Computed values

formula; symmetry; case; theory; calculated band gap Eg [eV]; observed
tetragonal Sc2GeS; #122; -; HSE06; 0.8; -
WMo3Te8; Imm2; -1.5% biaxial strain in the (010) plane; HSE06; 1.1; -
Cr2MoRh9; P-3m1; -; HSE06; 0.0; -
monoclinic TaWAl2; #6; -; LDA; 0.0; -
monoclinic Cd4Zn2Se3STe2; #5; -; GW (G0W0 from PBEsol); 1.1; -
rhombohedral ScZn2SbO6; #146; uniaxial ε_[0001] = +3.6%, ε⊥ = 0; HSE06; 4.2; -
hexagonal YHBrI; #186; -; DD-PBE0; 4.6; -
tetragonal BiSbOS2; #129; +3% equibiaxial strain in (001); HSE06+D3(BJ); 0.7; -
tetragonal Ti2CuGe; #123; +0.5% equibiaxial strain in (001); optB88-vdW; 0.0; -
VGa; Cmcm; -; PBEsol; 0.0; VGa (phase not stated): band gap = 0 eV (a metal, no gap)
orthorhombic GaAl3P3Sb; #25; -; HSE06; 1.4; -
InSnSb; P3m1; -; vdW-DF3-opt1; 0.0; -